With HSEsol, we obtain for Ca2RhAlO6 [C2/m] a calculated band gap of 0.00 eV.